Task: estimate the DFT (LDA) result for MoSeTe [#8] (-1.5% biaxial strain in (100), no Poisson relaxation) (remark: doubtful).
Answer: average electron effective mass 0.47 m_0

Task: estimate the WC result for TiCrIrZn [#216] (remark: doubtful: it includes the strain energy of another functional's geometry).
Answer: formation energy from the elements -0.4 eV atom⁻¹

Task: estimate the CHGNet 0.3.0 (machine-learned potential) result for monoclinic Ag2Cu2AlInGa2Se4Te4 [C2].
Answer: V/N 27 Å³ per atom

Q: What does MACE-MPA-0 (machine-learned potential) give for Ta$_3$Pd$_2$PtIn$_3$ [#189]?
A: The formation energy from the elements is -0.1 eV atom⁻¹.

Q: What does rev-vdW-DF2 give for TiSnPtSe6 [P3m1] (+2% uniaxial strain along [1-100], other dimensions held)?
A: The DOS within ~0.2 eV of E$_F$ is 0.268 states/eV per atom, the E$_{strain}$ is 3.226 meV/atom and the uniaxial stress (+ tensile, − compressive) is 2.275 GPa.

Q: What does DFT-PBEsol give for NaScPb$_2$O$_6$ [#146] (remark: doubtful)?
A: The hole effective mass m$_h$* harmonically averaged over directions is 3.248 m_0.

Q: What does DFT (r2SCAN) give for Pd$_2$PtAl$_2$ [#5]?
A: The DOS within ~0.2 eV of E$_F$ is 0.202 states/eV per atom.

Task: estimate the r2SCAN+rVV10 result for Li3BiO4 [I-43m] (on the lattice of Li3NbO4).
Answer: calculated direct band gap 2.055 eV